Computed values

GAM run on Zn2AgBa (space group R3m, rhombohedral), Zn_Ag⁰, 32-atom cell, from the pure elements (remark: doubtful: it includes the strain energy of another functional's geometry) finished: E_form = 0.0 eV
DFT (PBEsol) run on Sc4BBrCl4 (space group C2/m, monoclinic), v_Sc⁰ (next to 2 B, 2 Br and 2 Cl), 30-atom cell finished: DOS within ~0.4 eV of EF = 0.360 states/eV per atom
HSE06 hybrid DFT run on BaInAlTe4 (space group P4/nbm), (101) surface, 8.1 Å film finished: calculated energy band gap = 2.0 eV
r2SCAN meta-GGA run on HgCdZn2TeSe3 (space group Cm, monoclinic) finished: calculated energy band gap = 0.7 eV
DFT (PBEsol) run on In3GaAl3N7 (space group R3m), neutral Al vacancy (site 2 of 3), 42-atom cell, from the pure elements finished: E_form = 8.3 eV
r2SCAN+D3(BJ)-ATM run on BiSr4Te2Br(100) (space group I4/mmm, tetragonal), 16.4 Å film finished: conduction band minimum below the vacuum level = 2.4 eV
r2SCAN+D4 run on CuAu4(001) (space group I4/mmm, tetragonal), 9.7 Å film finished: work function φ = 5.1 eV
r2SCAN meta-GGA run on Al2PtSrSi (space group Fmm2, orthorhombic) finished: DOS within ~0.4 eV of EF = 0.320 states/eV per atom